First-principles data

W on Ga's site with added H near the interface of amorphous SiO2 on amorphous InGaZnO4 (model 2), 2.5 Å into the amorphous InGaZnO4 from interface 1 by r²SCAN (remark: one site in one model; includes a wider rearrangement of the stack; the passivant doesn't stay bonded at the defect; an unsure charge correction; its depth differs with its charge; not checked against measurements) => binding energy (positive if bound) relative to a free H atom (charge +3 before and after) 2.72 eV, binding energy (positive if bound) relative to a free H atom (charge +2 before and after) 3.43 eV, binding energy (positive if bound) relative to a free H atom (Fermi level at the VBM of amorphous InGaZnO4) 5.01 eV, binding energy (positive if bound) relative to a free H atom (Fermi level at mid-gap of amorphous InGaZnO4) 4.26 eV, binding energy (positive if bound) relative to a free H atom (Fermi level at the CBM of amorphous InGaZnO4) 3.50 eV
dissociative electron attachment to gas-phase CH₂BrI yielding Br⁻ and CH₂I by CCSD(T)//ωB97X-D3(BJ) (remark: not checked against measurements) => thermochemical threshold energy at 0 K -0.56 eV